Calculated properties

crystal  space group  case  method  electron affinity [eV]
RhBr3  #12  ultrathin sheet, layer count 3  rVV10  5.0
SrNbNO2  #108  (100)-oriented surface, 8.3 Å thick  DFT (PBEsol)  3.1
KBiO2  #15  (100)-oriented surface, 6.4 Å thick  mTASK  0.9
Sr4SbTe2Cl  #139  (100)-oriented surface, 13.0 Å thick  r2SCAN meta-GGA  2.3